Within r2SCAN+rVV10, the reaction CoCp(CO)2 → Co(C5H5)(CO)* + CO* (dissociative adsorption) on clean (110) surface of Ta (surface cell area 1.23 nm²) (remark: a structure isn't fully relaxed) is found to have a Co-C distance at the transition state (a bond that the reaction breaks) of 2.87 Å and a lower bound on the transition state's imaginary frequency of 25 cm-1.